Calculations on a F interstitial defect paired with Li at the Zn position (F<sub>i</sub>–Li<sub>Zn</sub>) in indium gallium zinc oxide InGaZnO<sub>4</sub> [P2/m] (Ga and Zn ordered in rows, charge +1, spin 3/2, about C1 symmetry, nucleus: O with 2 Ga at 1.83 to 2.05 Å and 1 Zn at 2.21 Å, with the most spin) with HSE06 yield an atomic p spin population ρ<sub>p</sub> (PAW sphere) of 0.543 electrons.

With PBE0-D3(BJ) on r²SCAN+rVV10 geometries, we obtain for the reaction La-O + HF → La-F + H-O of one molecule with one La-O bond in La<sub>2</sub>Hf<sub>2</sub>O<sub>7</sub> in non-crystalline form (for one 2.4 Å La–O linkage taken as typical, its attacked La having 7 bonds to O and its outgoing O having 1 to Hf and 2 to La, at 100° and 106° to the linkage) (remark: a learned potential made the glass) a calculated electronic gap of the cell at k = 0 before the gas molecule enters of 5.87 eV.

Calculations on K at the Ga position (K<sub>Ga</sub>) in wurtzite GaN (charge +1, spin 3/2, about Cs symmetry, nucleus: Ga with 4 N at 1.93 to 1.95 Å, 1.95 Å from the atom with the most spin, mean of 2 alike) with DD-PBE0 on HSE06 geometries (remark: a state with opposed spins is lower; the ground state is unsure) yield a nuclear quadrupole coupling constant (NQCC) of gallium-69 of 16.9 MHz and a Voronoi spin population of the atom of -0.007 electrons.

With rev-vdW-DF2, we obtain for the elementary step SiH<sub>3</sub>Cl* → SiH<sub>3</sub>* + Cl* on the Si-terminated (10-12) surface of TaSi<sub>2</sub> at a preadsorbed Si coverage of 11.8 nm⁻² (supercell area of 1.53 nm²) a breaking Si-Cl bond distance at the TS of 2.34 Å, an absolute value of the transition-state imaginary frequency, frozen slab of 148 cm-1, a q<sub>ads</sub>(TS), net Bader charge of -0.14 e and a ZPE difference between transition state and initial state of -0.02 eV.

With r²SCAN ΔSCF on HSE06 geometries, we obtain for a Hf atom (bonded to 1 H at 1.82 Å and 5 O at 1.95 to 2.69 Å; bonded to the added H; 2.6 Å into the amorphous Hf0.5Zr0.5O2 from the SiO2/Hf0.5Zr0.5O2 interface nearest the channel's lower face) at interstitial H (charge -1; 1.6 Å into the amorphous Hf0.5Zr0.5O2 from the SiO2/Hf0.5Zr0.5O2 interface nearest the channel's lower face) in a stack of Hf<sub>0.5</sub>Zr<sub>0.5</sub>O<sub>2</sub>/SiO<sub>2</sub> on a (001)-oriented silicon substrate (remark: atoms' shifts narrowly missed their lab check; one small model of the interface; includes a wider rearrangement of the stack; without the defect, a final state kept from drawing electrons into an empty level; a final state kept from drawing electrons into an empty level; the frozen core made Hf's shifts 21% too large in test molecules) a Hf 4f core-level shift relative to the same atom in the defect-free structure of -0.63 eV.

With PBEsol, we obtain for Ni at the (114)[1-10] Σ9 STGB of fcc Rh (dopant on Rh site, 0.82 dopant atoms/nm²) (remark: the functionals differ on the solute's moment) a Ni solute magnetic moment of 0.00 Bohr magnetons.

Calculations on a Si_3≡C• defect near the interface of SiO<sub>2</sub> on the polar faces of 4H-SiC (0.8 Å into the 4H-SiC from interface 2, the C face, (000-1), of 4H-SiC against SiO2, total charge -1, reaction: C-H + H in a bond of the channel → bare C + H2) with r2SCAN (remark: one path at one site in one model; the bonds that change differ from those named; only one step of a longer route, starting from an intermediate; the same calculation in HSE06 missed its lab check) yield an energy of the initial state relative to the neutral dangling bond alone, H2 in the gas and an electron at the conduction edge of 4H-SiC of -2.61 eV.

Calculations on Si dangling bond back-bonded to two Si and one O near the HfO<sub>2</sub>/Si(001) interface (0.6 Å into the Si from interface 2, the lower (001) face of Si against HfO2, total charge 0, reaction: Si• + H2O → Si-OH + H) with r2SCAN (remark: one path at one site in one model; the released atom ends up bonded, not free; the start was held apart, and is no minimum; more than one step, with one saddle converged; the path dips below its start; not checked against measurements) yield an E<sub>a</sub>,fwd of 0.72 eV.

Calculations on the etch step (*N)SiF3 + HF(g) + H2O(g) → *NH + H2O(g) + SiF4(g) (HF breaking the last Si-N back bond, with H2O as the proton's relay; once the site has reacted with 2 HF) on amorphous Si3N4 with 4.3 F and 4.3 NH per nm² (at the Si that starts bonded to F at 1.57, F at 1.57, F at 1.58 and N at 1.68 Å, whose 1.68 Å bond breaks, 1.16 nm² cell) with transition-state theory on r²SCAN+rVV10 (remark: this method missed its lab check on barriers; a higher saddle may lie on the way; its edge-sharing tetrahedra may be unusually reactive; one patch of a glass that a learned potential made; one site of one small amorphous model; the reference surface relaxed to a lower form; the surface is metastable, as it has a lower form) yield a base-10 logarithm of the first-order rate constant in s⁻¹ for reaction of the adsorbed reactant at 25 °C of -6.5, a base-10 logarithm of the first-order rate constant in s⁻¹ for reaction of the adsorbed reactant at 250 °C of 0.4 and a base-10 logarithm of the first-order rate constant in s⁻¹ for reaction of the adsorbed reactant at 600 °C of 4.1.

With ωB97X-D3(BJ), we obtain for vapor-phase GeH<sub>2</sub> insertion into a bond of SiH<sub>2</sub>Cl<sub>2</sub> producing GeH<sub>3</sub>SiHCl<sub>2</sub> a Si–H bond distance (reacting bond, first reactant) of 1.47 Å, a MBO(Si–H) for the reacting bond in the first reactant of 0.94 and a Si partial charge in the first reactant (Hirshfeld scheme) of 0.35 e.

With PBEsol, we obtain for the band of the N-C stretch of CH2 bonded to C and N (mixed with the rock of CH3 bonded to C; the higher in wavenumber of 2 such; one mode per cell) at the reacting site after the step Si-H* + Hf(NEt2)4 → Si-Hf(NEt2)3* + HNEt2 on Si(100)-(2×1), with one H on each dimer atom (1.2 nm² cell) (remark: the product may have lower forms) an average bond length for the stretching mode of 1.447 Å.

With LAK on r²SCAN geometries, we obtain for a Zn atom (bonded to 4 O at 1.90 to 2.05 Å) in a-GaZnO (Ga:Zn = 1:5) (quenched structure 5, no defects) (remark: such values missed their lab check; a learned potential made the glass) a ⁶⁷Zn NQCC (C_Q) of 25.1 MHz.